Crystal; Space group; Method; Result
Na2Sc2RuO6; C2/m; HSE; theoretical minimum direct band gap 2.33 eV
C24H34O2S2; P-1; HSE; "theoretical minimum direct band gap 3.85 eV; theoretical band gap with SOC 3.79 eV"
Na6(PO4)2·H2O; C2/c; HSE; "theoretical minimum direct band gap 6.46 eV; theoretical band gap with SOC 6.46 eV"
NaTaTeO6; P-31c; HSE; "theoretical minimum direct band gap 4.36 eV; theoretical band gap with SOC 4.22 eV; theoretical lowest direct energy gap with spin–orbit effects 4.32 eV"